DFT results

amorphous In-Ga-Zn-O (In:Ga:Zn = 2:2:1), interstitial H (charge -1); r2SCAN (remark: not checked against measurements; a learned potential made the glass; without the cell's charged background, about 0.2 eV higher per unit of positive charge; with the core hole its sign may differ; some sites aren't minima in HSE06; some sites include a lasting rearrangement of the glass; most sites probably have a lower form); defect-induced change in the average initial-state 1s binding energy of the same oxygen atoms within 4 Å of the defect (mean across 32 sites) -0.11 eV; initial-state O 1s binding energy shift (averaged over O atoms within 4 Å of the defect, relative to the same atoms in the defect-free structure, minimum of 32 sites) -0.27 eV; highest of 32 per-site averages of the initial-state O 1s XPS binding energy shift for oxygen within 4 Å of the defect, with respect to the same atoms in its absence 0.16 eV
single Cl-for-O substitution in amorphous-phase InGaZnO4, at an O site originally bonded to Ga at 1.92 Å, Zn at 1.94 Å, Zn at 1.99 Å, Zn at 2.06 Å, Fermi level at the conduction band minimum, against ½Cl2 and ½O2; HSE06 (relaxed in HSE06) (remark: a learned potential made the glass; not checked against measurements; one site in one model); energy of formation for charge state +1 1.70 eV; energy of formation for charge state -1 4.01 eV
TiSi2 (titanium disilicide) (#70), Zr on the Ti site (ZrTi), with a the shortest axis and c the longest; LAK + defect scattering theory (remark: not checked against measurements); isotropic average of the dilute-limit defect resistivity per at.% 0.515 μΩ cm per at.%
4H-carborundum (#186), Pt on the Si site (PtSi), 4H polytype, hexagonal (h) Si site, charge -1, 3 unpaired electrons; r2SCAN; radial distance R of the 3 nearest C atoms from Pt 2.08 Å; harmonic platinum–carbon stretch constant for the 3 closest carbon atoms 8.5 eV/Å²; Pt–C distance (4th nearest C atom) 2.10 Å; spring constant along the line from platinum to the 4th closest carbon atom 8.2 eV/Å²
gas-phase ion-pair formation e⁻ + AlMe2(nPr) → AlMe2⁺ + nPr⁻ + e⁻; CCSD(T)//ωB97X-D3(BJ) (remark: not checked against measurements); thermodynamic threshold (T = 0 K) 9.54 eV
gaseous ZrCl3I, name: trichloroiodozirconium; ωB97M-V//ωB97X-D3(BJ); energy change of the cation on relaxation from the neutral geometry -0.44 eV; change in anion energy upon geometry optimization from the neutral structure -0.50 eV
amorphous Al2O3 with 7.2 OH per nm², reaction SiH3Me → SiH2Me* + H* (SiH3Me = methylsilane), 1.11 nm² cell; ωB97M-V//r2SCAN+rVV10 (remark: r2SCAN+rVV10 missed its lab check on barriers; includes a surface proton's move; one patch of a glass that a learned potential made; the slab has a lower form); activation energy from the adsorbed state 1.13 eV
Si(100)-(2×1)-H phase with all dimers doubly occupied as H–Si–Si–H, band of the umbrella of CH3 bonded to N (one mode per cell) at the reacting site after the step Si-H* + Hf(NEtMe)4 → Si-NEtMe* + HfH(NEtMe)3, 1.2 nm² cell; rev-vdW-DF2 (remark: the product may have lower forms); ν̃_harm 1402 cm^-1
near-interface regular oxygen atom, a-HfO2 on a-In2O3, 6.5 Å into the amorphous In2O3 from interface 2, total charge +1, reaction: O-H → H on another O, sought towards the channel's middle; r2SCAN (remark: one path at one site in one model; may include a change elsewhere in the stack; not checked against measurements); energy of reaction (final minus initial state) -0.88 eV
wurtzite AlN (P63mc), N on Al's site, charge 0, Cs symmetry, atom: the defect's N, with 3 N as neighbours; PBEsol at r2SCAN's lattice; highest single-atom vibrational wavenumber with all other atoms frozen 648 cm^-1
reaction Ru(PhEt)* → Ru(cyclo[C(CHCH3)CHCHCHCHCH])* + H* on Ru(0001), PhEt: ethylbenzene; harmonic transition-state theory on r2SCAN+rVV10//rev-vdW-DF2 (remark: the same calculation in rev-vdW-DF2 missed its lab check on barriers); log10 of the forward rate coefficient in s⁻¹ at 200 °C 6.1; log10 of the forward rate coefficient in s⁻¹ at 300 °C 7.2; log10 of the forward rate coefficient in s⁻¹ at 400 °C 8.0; log10 of the site-normalized backward rate constant in s⁻¹ at unit coverages, 300 °C 0.1
hydroxylated monoclinic ZrO2(-111), with 4.5 bridging OH per nm², reaction O-H* + Hf(NMe2)4 → O-Hf(NMe2)3* + HNMe2 (Hf(NMe2)4 = tetrakis(dimethylamido)hafnium) at a full inhibitor layer of butylphosphonic acid (bound by BuPO3H2 + OH* → PC4H10O3* + H2O; 4.5 per nm²), 1.33 nm² cell, gas at 10 Pa; transition-state theory on rev-vdW-DF2//r2SCAN+rVV10 (remark: not checked against measurements; from a constrained structure, not a true saddle; the final products' energy is unknown; the reference layer relaxed to a lower form; with estimated vibrations); lg(r_net / s⁻¹) per site, competing pathways excluded, T = 150 °C -137.4; lg(r_net / s⁻¹) per site, competing pathways excluded, T = 250 °C -112.7; lg(r_net / s⁻¹) per site, competing pathways excluded, T = 350 °C -95.9
dissociation of adsorbed SiCl3CH2CHCH2 into adsorbed CH2CHCH2 and SiCl3 on the Si-terminated NiSi2(111) surface; r2SCAN+rVV10//rev-vdW-DF2 (remark: not checked against measurements); energy of reaction with all species adsorbed separately -0.43 eV
reaction NH3 + GeH2(GeH3)2 → GeH4 + GeH2(NH2)(GeH3) in aqueous solution, undissociated molecules at 1 mol/L in pure water, no explicit solvent; r2SCAN-D4/SMD//B3LYP-D4 (remark: checked against only a few measurements); G(products) − G(reactants) at 25 °C 39.5 kJ mol⁻¹
lutetium-doped wurtzite GaN (8.33% of cation sites), (0001) film at -2% biaxial strain, one quasi-random Ga44Lu4N48 cell, single domain; LDA (remark: not checked against measurements); second-order elastic constant C11 359 GPa; second-order elastic constant C12 165 GPa; second-order elastic constant C13 123 GPa; second-order elastic constant C33 390 GPa; second-order elastic constant C44 81 GPa
pair of neutral As and Bi atoms in vacuum, lowest electronic state found; scalar-relativistic r2SCAN; energy spacing of the two most stable electronic configurations identified at an interatomic distance of 0.9 Å 0.86 eV
monoclinic hafnium(IV) oxide (#14), Rh on the Hf site (RhHf), net spin 0 μB at charge -1 and 1 μB at charge -2; HSE06 (remark: such energies were too low in their lab check); vertical transition energy for radiative electron capture, initial charge state -1 0.24 eV; vertical photoionisation energy for electron release from charge state -2 2.98 eV
A-lanthanum sesquioxide, Ni on the La site (NiLa); r2SCAN with HSE06 band edges (remark: a further charge may be stable; the carriers may be the host's own; a charge may not be stable; this method missed its lab check); highest stable charge state 3 e
ordered In0.125Al0.875N (#8), As on the N site (AsN), an ordered alloy, on the 2a site with 4 Al neighbours at a mean 1.94 Å; r2SCAN (remark: the spin is unsure); number of unpaired electrons in the +6 charge state 0.0; number of unpaired electrons in the +1 charge state 1; number of unpaired electrons in the 0 charge state 0.0; local magnetic moment on the As atom in charge state +1, within its PAW sphere 0.30 μB
single-layer GeS with the SnS-type structure, at +2% strain along the zigzag axis with the other axis held, uniform polarization reversal at fixed lattice; PBEsol (remark: not checked against measurements); switching barrier Eb 78.49 meV per 4-atom cell
β-trisilicon tetranitride (#176), N antisite on the Si site (NSi), charge -1; r2SCAN (remark: such values missed their lab check; the frozen core may make Si's shifts 10 to 20% too large); initial-state chemical shift of the silicon 2p binding energy for one atom 3.5 Å from the centre of the defect, referenced to the perfect lattice -1.48 eV
iPrOH adsorbed on Si0.5Ge0.5(100), with OH on each dimer's Si and H on its Ge, on alternate sides of the row, coverage 0.82 per nm², intact; rev-vdW-DF2//r2SCAN+rVV10 (remark: not checked against measurements; one random arrangement of the alloy); E_ads (negative for stable adsorption) -0.75 eV
bare tungsten(110), reaction SiMe2Cl2 → SiC2H6* + Cl* + Cl* (in which further bonds part too; SiMe2Cl2 = dichlorodimethylsilane), 1.13 nm² cell; optB88-vdW//r2SCAN+rVV10 (remark: not checked against measurements; other bonds change too); annealed-surface reaction energy, separated reactants to adsorbed products -2.98 eV
diffusion of the Si self-interstitial along the coincidence interface of Si-terminated NiSi2(111) with Si-terminated 3C-SiC(111), matched at 9:13 surface cells, rotated by 13.9°, SiC strained by 2.9% and 2.9%; r2SCAN (remark: this method missed its lab check; an idealized interface; a path might leave an antisite behind); ΔEm ([-101]) 1.95 eV; ΔEm ([1-21]) 1.95 eV